Crystal, Case, Theory, Remark, Average absolute nuclear quadrupole coupling constant C_Q of ⁶⁷Zn across all sites [MHz], Mean absolute ⁶⁷Zn quadrupolar coupling constant C_Q over the 18 sites coordinated by 4 O atoms [MHz], Mean absolute ⁶⁷Zn quadrupolar coupling constant C_Q over the 5 sites coordinated by 5 O atoms [MHz]
amorphous InGaZnO4 (cooled at 270 K/ps), "24 Zn atoms, defect-free, quenched sample 3", LAK on r2SCAN geometries, such values missed their lab check; a learned potential made the glass, 23.3, 21.9, 23.2